Computed values

Q: What does HSE give for an Ir substitutional on Li (IrLi) in ilmenite-type lithium metaniobate [#148] (1 in every 8 substituted)?
A: The calculated E_gap (HOMO-LUMO) is 0.000 eV.

Q: What does HSE give for an Au substitutional on Si (AuSi) in zincblende SiGe [#216] (dopant: Au, 25%)?
A: The calculated E_gap (HOMO-LUMO) is 0.000 eV.

Task: estimate the r2SCAN+D3(BJ) result for L12 Pd3Sn.
Answer: calculated E_gap (HOMO-LUMO) 0.000 eV

Task: estimate the HSE result for a neutral Bi vacancy defect (VBi) in Bi1 Na1 O6 Sc2 [#146] (40-atom supercell).
Answer: calculated E_gap (HOMO-LUMO) 1.595 eV, net spin magnetization integrated over the cell 5 Bohr magnetons and maximum local spin moment 0.814 Bohr magnetons

Q: What does HISS give for a neutral Cl vacancy defect (VCl) (next to 1 Yb) in Cl4 Cs2 Yb1 [#139] (35-atom supercell)?
A: The calculated E_gap (HOMO-LUMO) is 0.852 eV, the net spin magnetization integrated over the cell is 1 Bohr magnetons and the maximum local spin moment is 0.020 Bohr magnetons.

Task: estimate the DFT-LDA result for a neutral N vacancy in NiN2S2 [C2/m] (35-atom cell).
Answer: calculated E_gap (HOMO-LUMO) 0.000 eV

Q: What does GGA-PBEsol give for a neutral Pb vacancy defect (VPb) in O6 Pb1 Sr2 Ti1 [#14] (40-atom supercell)?
A: The calculated E_gap (HOMO-LUMO) is 0.000 eV.

Task: estimate the v2-sregTM result for a neutral Zr vacancy in ZrRuIrAl [F-43m] (32-atom cell).
Answer: calculated E_gap (HOMO-LUMO) 0.000 eV

Task: estimate the GGA-PBEsol result for N substituting for O (site 1 of 2) in KNaWO2F4 [P4/nmm] (25% N).
Answer: calculated E_gap (HOMO-LUMO) 0.688 eV

Q: What does r²SCAN give for a P substitutional on Cu (PCu) in stannite-type copper cadmium tin selenide (1 in every 10 substituted)?
A: The calculated E_gap (HOMO-LUMO) is 0.190 eV.

Q: What does HISS+SOC give for P substituting for As (5-fold site) in HfZrTiPdNi3As4 [P1] (1 in 12)?
A: The calculated E_gap (HOMO-LUMO) is 0.000 eV.

Task: estimate the GGA-PBEsol result for Al1 In3 Sb4 [#8].
Answer: calculated E_gap (HOMO-LUMO) 0.037 eV

Task: estimate the rev-vdW-DF2 result for a Cd substitutional on Al (CdAl) in Al2 Ru1 [#139] (1 in every 32 substituted).
Answer: calculated E_gap (HOMO-LUMO) 0.000 eV

Q: What does DD-r2SCANH give for a N substitutional on S (NS) (site 1 of 6) in Cd2 Mg1 S3 [#156] (1 in every 18 substituted)?
A: The calculated E_gap (HOMO-LUMO) is 0.000 eV.

Task: estimate the HSE result for a Sc substitutional on Mo (ScMo) (10-fold site) in Mo1 S2 Te2 W1 [#25] (1 in every 4 substituted).
Answer: calculated E_gap (HOMO-LUMO) 0.000 eV

Q: What does AM05 give for a Pd substitutional on Au (PdAu) in Au1 Cs1 Se1 Te2 [#15] (1 in every 6 substituted)?
A: The calculated E_gap (HOMO-LUMO) is 0.000 eV.

Q: What does HSE give for a Cl substitutional on O (Cl_O) (site 5 of 7) in Ba1 O14 P4 V2 [#2] (1 in every 28 substituted)?
A: The calculated E_gap (HOMO-LUMO) is 0.212 eV, the net spin magnetization integrated over the cell is 9 Bohr magnetons and the maximum local spin moment is 2.074 Bohr magnetons.

Q: What does HSE give for a neutral Sn-on-Ge antisite (site 14 of 15) in SnGe15 [Cm] (48-atom cell)?
A: The calculated E_gap (HOMO-LUMO) is 0.124 eV.

Task: estimate the r2SCAN+rVV10 result for a neutral W vacancy defect (VW) (site 3 of 4) in S1 Te7 W4 [#6] (24-atom supercell).
Answer: calculated E_gap (HOMO-LUMO) 0.000 eV

Q: What does GFN1-xTB (tight binding) give for neutral O in an interstitial position (O_i) in S1 Se5 Zr3 [#156] (36-atom supercell) (remark: doubtful: it relaxed to a cell whose proportions differ from the given one's by over 8%)?
A: The calculated E_gap (HOMO-LUMO) is 0.000 eV.

Q: What does GW (G0W0@r2SCAN) give for a Pd substitutional on Al (PdAl) in YAlO3 (yttrium monoaluminate) [#62] (dopant: Pd, 12.5%)?
A: The calculated E_gap (HOMO-LUMO) is 2.683 eV.

Task: estimate the r2SCAN+D3(BJ)-ATM result for a neutral Si vacancy in Cu2HgSiSe2Te2 [Fmm2] (32-atom cell).
Answer: calculated E_gap (HOMO-LUMO) 0.000 eV

Q: What does HSE give for a neutral Cu interstitial (Cu_i) in B2 Cu1 O5 Ra1 [#5] (27-atom supercell)?
A: The calculated E_gap (HOMO-LUMO) is 0.065 eV and the maximum local spin moment is 0.753 Bohr magnetons.

Task: estimate the HSE result for a neutral Ga vacancy defect (VGa) (site 2 of 2) in Ga2 Hg1 S2 Se2 [#5] (35-atom supercell).
Answer: calculated E_gap (HOMO-LUMO) 1.181 eV, net spin magnetization integrated over the cell 1 Bohr magnetons and maximum local spin moment 0.334 Bohr magnetons